First-principles data

formula & symmetry & system & functional & remark & result & lab value \\
\hline
Nb$_3$ZrO$_8$ & No. 21 & - & GGA-PBE & - & volume per atom 13 Å3/atom & - \\
ordered CdS$_{0.5}$Te$_{0.5}$ & No. 156 & - & GGA-PBEsol & without LO-TO splitting & top zone-centre optical mode 258 cm-1 & - \\
TaLuN$_2$F$_2$ & No. 115 & - & SevenNet-0 (machine-learned potential) & - & volume per atom 12 Å3/atom & - \\
InGaAl2N4 & P-42m & +1% biaxial strain in the (001) plane & GGA-PBEsol & - & frequency of the lowest Γ-point optical mode (negative values denote imaginary frequencies) 151.3 cm-1; direction-averaged optical dielectric constant 5.755 & - \\
SnCd$_2$SiN$_4$ & No. 7 & +3% shear strain between [010] and [001] & r2SCAN+rVV10 & - & average electron effective mass 0.15 m_0 & - \\
Al$_3$CoY$_4$Tb$_6$ & No. 194 & - & GGA-PBE & - & volume per atom 27 Å3/atom & - \\
Al2InGaO6 & P-3m1, trigonal & - & DFT-LDA & - & E$_{form}$ -2.7 eV/atom & - \\
Al$_3$YLa$_2$O$_9$ & No. 65 & +0.8% biaxial strain in the (001) plane & GGA-PBE & - & lattice parameter along the a axis 5.398 angstrom; unit-cell parameter b 16.18 angstrom; length of lattice vector c 3.762 angstrom; D$_{calc}$ 5.981 g/cm^3; average nearest-neighbour interatomic distance 2.047 angstrom; minimum first-shell distance around Al 1.881 angstrom & - \\
AlIn$_2$AsSb$_2$ & No. 156 & - & HSE & - & theoretical bandgap 0.0 eV & - \\
TiZrPb$_2$O$_6$ & No. 25 & +0.75% biaxial strain in the (010) plane & PBE0 & - & theoretical minimum direct band gap 4.348 eV & - \\
Fe$_2$ScY$_4$Mg & No. 166 & on the lattice of MgY4ScOs2 & GGA-PBEsol & - & density of electronic states g(E) within roughly 0.2 eV on either side of the Fermi level 1.534 states/eV per atom; spin polarization around the Fermi energy -46.69 %; largest atomic spin magnetic moment 2.054 μ_B & - \\
cubic Fe$_3$O$_4$ & - & +1.6% biaxial strain in the (001) plane, other dimensions held & GGA-PBEsol & - & net magnetization 0.6 μB per atom & unstrained Fe3O4 (inverse spinel, Fd-3m): saturation moment per atom 0.586 μB (low temperature) \\
Li$_2$CsSb & No. 225 & - & GGA-PBEsol & - & theoretical minimum direct band gap 1.186 eV & - \\
AlIn$_2$N$_3$ & No. 119 & - & GGA-PBE & - & frequency of the lowest Γ-point optical mode (negative values denote imaginary frequencies) 103.4 cm-1 & - \\
PbSiCl6 & C2 & - & HSE06@PBE & - & theoretical bandgap 4.6 eV & - \\
HgCdS2 & P4/mmm & - & GGA-PBEsol & - & volume per atom 20 Å3/atom & - \\
Cu$_8$O$_2$SeS & No. 216 & - & PBE+D3 & - & theoretical bandgap 1.2 eV & - \\
hexagonal BN & - & -1% uniaxial strain along [11-20] & GW (G0W0 from PBEsol) & - & theoretical bandgap 5.1 eV & unstrained BN (hexagonal, P63/mmc): band gap 6.4 eV (approximate) \\
CuNb & No. 194 & - & GGA-PBE & doubtful: it includes the strain energy of another functional's geometry & E$_{form}$ 0.6 eV/atom & - \\
LuYO$_3$ & No. 11 & - & GGA-PBEsol & - & D$_{calc}$ 8.153 g/cm^3; average nearest-neighbour interatomic distance 2.197 angstrom; lattice parameter along the a axis 5.704 angstrom; unit-cell parameter b 3.579 angstrom; length of lattice vector c 6.222 angstrom; β (conventional cell) 90.17 deg & - \\
GeSn$_4$C & No. 44 & - & GGA-PBEsol & - & E$_{form}$ 0.5 eV/atom & - \\
columbite TiO$_2$ & - & -1% uniaxial strain along [001] & GGA-PBEsol & - & distance from titanium to the furthest atom in its first coordination sphere 2.092 angstrom; average strain perpendicular to the loading direction 0.336 % & - \\
SnTiBa$_2$O$_6$ & No. 123 & - & GGA-PBE & - & lattice parameter along the a axis 4.119 angstrom; length of lattice vector c 8.197 angstrom; D$_{calc}$ 6.414 g/cm^3; average nearest-neighbour interatomic distance 2.192 angstrom; minimum first-shell distance around Ti 1.969 angstrom; distance from titanium to the furthest atom in its first coordination sphere 2.060 angstrom & - \\
Zn$_6$SeS$_2$Te$_3$ & No. 157 & -1.6% biaxial strain in the (0001) plane & Stillinger-Weber (force field) & - & E$_{strained}$ − E$_{unstrained}$ 8.326 meV per atom; direction-averaged in-plane stress σ$_{ip}$ (positive for tension) -3.466 GPa & - \\
WSe$_2$ & - & isolated sheet, +1.5% uniaxial strain in its plane, at right angles to a shortest lattice vector & DFT-LDA & - & WF 5.1 eV & - \\
NiClI & No. 160 & at 2 GPa & DFT-LDA & - & frequency of the lowest Γ-point optical mode (negative values denote imaginary frequencies) 120.3 cm-1 & - \\
cubic HfO2 & Fm-3m & - & DFT-LDA & - & frequency of the lowest Γ-point optical mode (negative values denote imaginary frequencies) 261.6 cm-1 & - \\
SrZn2PAs & P4mm & - & GGA-PBEsol & - & E$_{form}$ -0.6 eV/atom & - \\
MoTiSi$_2$ & No. 26 & - & optB88-vdW & - & density of electronic states g(E) within roughly 0.2 eV on either side of the Fermi level 0.804 states/eV per atom & - \\
MoAs & No. 194 & - & revTPSS & doubtful: it includes the strain energy of another functional's geometry & E$_{form}$ -0.3 eV/atom & - \\
Cu$_2$BaPI & No. 107 & - & GGA-PBE & - & E$_{form}$ -0.7 eV/atom & - \\
Al3In & Pm-3m & -0.75% biaxial strain in the (111) plane & MACE-MPA-0 (machine-learned potential) & - & frequency of the lowest Γ-point optical mode (negative values denote imaginary frequencies) 100.0 cm-1 & - \\